{"formula": "ReWSe2Te2", "sg": "P-6m2", "xc": "SCAN", "calculated band gap [eV]": 0.00}
{"formula": "In₂BSb₃", "sg": "Imm2, #44", "case": "[001] axis strained uniaxially by +2.4%", "xc": "DFT-PBE", "calculated band gap [eV]": 0.00}